compound & space group & case & functional & remark & result \\
\hline
Zr$_{2}$InN MAX phase & - & +1.5% [0001] uniaxial strain, lateral dimensions fixed & PBEsol & - & frequency of the lowest Γ-point optical mode (negative values denote imaginary frequencies) 63.06 1/cm \\
NbS$_{2}$F$_{2}$ & P$\bar{1}$ & - & SevenNet-l3i5+D3(BJ) (machine-learned potential) & without LO-TO splitting & highest phonon wavenumber at q = 0 (without LO–TO splitting) 517 1/cm \\
PbSnSSe & R3m & - & PBEsol & - & polycrystalline shear modulus in the Voigt-Reuss-Hill approximation 32.23 GPa; VRH Young's modulus 81.45 GPa; C$_{11}$ 98.18 GPa; C$_{12}$ 29.37 GPa; C$_{13}$ 44.82 GPa; C$_{33}$ 82.89 GPa \\
Ge$_{2}$As$_{2}$O & Cmc2$_{1}$ & - & r2SCAN & doubtful: two programs disagree under PBEsol & formation energy -0.40 eV atom⁻¹ \\
Rb2NaRhI4Br2 & C2/m & at 1 GPa & HISS & - & computed energy gap 2.39 eV \\
TiCuGa$_{2}$ & P4/mmm & - & PET-OMAD-S (machine-learned potential) & - & volume per atom 14.0 Å³/atom \\
Ga$_{3}$Al$_{5}$As$_{8}$ & P3m1 & - & M08-HX & - & computed energy gap 4.02 eV \\
SrLaS2F & P4/nmm & - & PBEsol & doubtful: the cell is unstable against strain in DFT & C$_{11}$ 110.3 GPa; C$_{12}$ 39.38 GPa; C$_{13}$ 38.93 GPa; C$_{33}$ 83.38 GPa; C$_{44}$ -15.54 GPa \\
Mg2Y2LuIn & P-3m1 & -1.5% biaxial strain in the (0001) plane & PET-OMAD-S (machine-learned potential) & - & volume per atom 24.8 Å³/atom \\
NbWSiP & Imm2 & - & TM & - & volume per atom 15.2 Å³/atom \\
Mg$_{2}$PbSeS$_{2}$ & C2/m & - & MACE-MPA-0+D3(BJ) (machine-learned potential) & - & volume per atom 20.9 Å³/atom \\
Ba$_{2}$SrMn$_{2}$O$_{8}$ & R$\bar{3}$m & +1.5% equibiaxial strain in (0001) & PBEsol & - & volume per atom 15.0 Å³/atom \\